HSE06 on r²SCAN geometries predicts that an In atom (bonded to 6 O; to 5 O without the defect; 3.84 Å from the defect) at an O vacancy holding two H (charge 0; as two H on metals; the missing O was bonded to 2 In and 1 Ga; nearest metals Ga at 1.8 Å, In at 2.3 Å, Zn at 2.8 Å, In at 2.9 Å and Zn at 3.5 Å) in amorphous InGaZnO4 (cooled at 270 K/ps) (remark: such values missed their lab check, which had only other elements; a learned potential made the glass; includes a lasting rearrangement of the glass) has an indium-115 quadrupolar coupling C_Q of 207 MHz.